According to HSE06, the F–P complex (F(i)–P(Si)) in α-quartz silica (charge +1, spin 1/2, about C1 symmetry, nucleus: Si with 4 O at 1.62 to 1.88 Å and 1 F at 1.64 Å, 1.88 Å from the atom with the most spin) (remark: HSE06, which gave the structure, may spread the hole too far; the isotropic part lacks core polarization) has a smallest-magnitude principal value of the ²⁹Si hyperfine tensor of 13.9 MHz, a ²⁹Si principal hyperfine coupling constant (intermediate in magnitude) of 14.9 MHz and a largest-magnitude principal component of A(²⁹Si) of 15.5 MHz.
At the r2SCAN+rVV10 level, the reaction O-H* + HfCp(NMe2)3 → O-Hf(NMe2)3* + CpH (HfCp(NMe2)3 = (cyclopentadienyl)tris(dimethylamido)hafnium) on hydroxylated m-ZrO2(-111) surface (4.5 bridging OH/nm²) (1.33 nm² cell) (remark: this method missed its lab check on barriers; a lower, reacted state exists; includes a rearrangement of the surface; other bonds change too) shows an activation energy from the adsorbed state of 0.63 eV.
At the HSE06 level, the vacancy–N complex (Va(O)–N(O)) in rutile tin dioxide in P42/mnm (charge +2, spin 1/2, about C2v symmetry, nucleus: O with 3 Sn at 2.04 to 2.11 Å, 2.85 Å from the atom with the most spin, mean of 4 alike) shows a ¹⁷O A_iso of -1.61 MHz, a ¹⁷O dipolar hyperfine coupling T (A∥ = a_iso + 2T) of -3.37 MHz, a ¹⁷O NQCC of 6.54 MHz, a ηQ of 0.35, a N↑ − N↓ in the atom's Voronoi cell of 0.015 electrons and a p-orbital spin population in the atom's PAW sphere of 0.013 electrons.
At the transition-state theory on rev-vdW-DF2//r2SCAN+rVV10 level, the reaction [C6H5S]* + HfCl4 → Cl* + [C6H5S]HfCl3 at a full inhibitor layer of benzenethiol (bound by PhSH + NH2* → C6H5S* + NH3; 3.4 per nm²), less one molecule per cell, on amorphous Si3N4 with 4.3 NH2 and 4.3 NH per nm² (1.16 nm² cell, gas at 10 Pa) (remark: not checked against measurements; an unconfirmed saddle; its edge-sharing tetrahedra may be unusually reactive; one patch of a glass that a learned potential made; the slab has a lower form; with estimated vibrations) shows a log10(net TOF / s⁻¹) at 150 °C, without competing reactions of -9.6, a log10(net TOF / s⁻¹) at 250 °C, without competing reactions of -8.0 and a log10(net TOF / s⁻¹) at 350 °C, without competing reactions of -7.0.
At the ωB97X-D3(BJ) level, the product complex of the vapor-phase ligand redistribution RhCl3 + Zn(C2H5)2 → Rh(C2H5)Cl2 + Zn(C2H5)Cl (singlet) (remark: a ground state's spin is unsure) shows an entropy change from the isolated reactants at 298 K and 1 bar of -191.2 J/(mol K).
At the CCSD(T)//ωB97X-D3(BJ) level, the gas-phase ion-pair formation e⁻ + ReOF → ReF⁺ + O⁻ + e⁻ (remark: not checked against measurements; some of this molecule's thresholds have a large triples correction) shows a thermodynamic threshold (T = 0 K) of 13.48 eV.
At the r2SCAN + Landauer transport level, P_Al at the Σ5(310)[001] STGB in NiAl (CsCl structure) (3.86 solute atoms per nm²) (remark: this method missed its lab check on pure metals' clean boundaries; the solute changed the boundary's structure; may not be converged) shows a solute contribution to the specific grain boundary resistance of 0.411 fΩ m², a resistance-area product of 0.986 fΩ m², a 1 − T̄ (T̄ = mean electron transmission probability) of 49.6 % and a Landauer conductance per unit area of 0.5037 ×10¹⁵ S/m².
According to r2SCAN+rVV10, SiHMe3 adsorbed on Si0.5Ge0.5(100)-(2×1), with one H on each dimer atom (coverage 0.82 per nm², intact) (remark: one random arrangement of the alloy) has a deformation energy of the surface of 0.00 eV, a molecular deformation energy on adsorption of 0.00 eV, an interaction energy (E_int) of the distorted fragments, adsorbate and surface of -0.31 eV and an E_ads,nl (nonlocal dispersion part of the adsorption energy) of -0.24 eV.
At the RPBE on rescaled r2SCAN geometries level, a freestanding [10-10]-oriented nanowire, 0.48 nm in diameter, of Os (osmium) in P63/mmc (6 atoms per repeat) (remark: this method missed its lab check on elements' work functions) shows a WF of 4.47 eV.
According to ωB97M-V//ωB97X-D3(BJ), the gas-phase dissociation YCl2(NCO)⁻ → YCl2 + NCO⁻ (remark: not checked against measurements) has a fragmentation energy at 0 K of 3.34 eV.
According to scalar-relativistic r2SCAN, an isolated pair of neutral Cu and Sb atoms (lowest electronic state found) has a highest occupied orbital eigenvalue εH at 0.7 Å of -7.25 eV, a highest occupied orbital eigenvalue εH at 0.8 Å of -7.24 eV, a highest occupied orbital eigenvalue εH at 0.9 Å of -6.73 eV, a highest occupied orbital eigenvalue εH at 1 Å of -5.78 eV, a highest occupied orbital eigenvalue εH at 1.1 Å of -5.55 eV and a highest occupied orbital eigenvalue εH at 1.2 Å of -5.19 eV.
According to CCSD(T)//ωB97X-D3(BJ), the gas-phase dissociative ionization e⁻ + SiF2(OiPr) → SiF2⁺ + OiPr + 2 e⁻ (remark: not checked against measurements) has a thermodynamic threshold (T = 0 K) of 13.74 eV.